First-principles data

When MgSe₂ (C2/m, #12) is calculated with PBEsol, the shortest distance from Mg to another atom is 2.702 Å.